DFT results

According to r²SCAN+U, Ga₂TiF₈ (space group #12) has a m_h* along b of 0.80 mₑ, an effective hole mass along a direction tilted 26° from the normal to the a–b plane of 2.3 mₑ and a hole effective mass at 5° from [101̄] of 3.2 mₑ.